Calculated properties

InAsO$_3$ [R3m] was studied in rSCAN (remark: doubtful: it includes the strain energy of another functional's geometry), where its energy of formation equals -1.51 eV/atom.

YSc2In2N5 [Imm2] was studied in mBEEF (remark: doubtful: it includes the strain energy of another functional's geometry), where its energy of formation equals -1.11 eV/atom.

Zr$_2$In [P6$_3$/mmc] was studied in HSE06, where its energy of formation equals -0.32 eV/atom.

Within HSE06, Sr3PbSe4 [P4/mmm] (remark: doubtful: it includes the strain energy of another functional's geometry) is found to have an energy of formation of -1.85 eV/atom.